DFT results

Crystal  Symmetry  Method  Computed least direct gap [eV]  Computed band gap with spin-orbit coupling [eV]
Al2PuCmO6  Cm  r²SCAN+U  1.60  1.38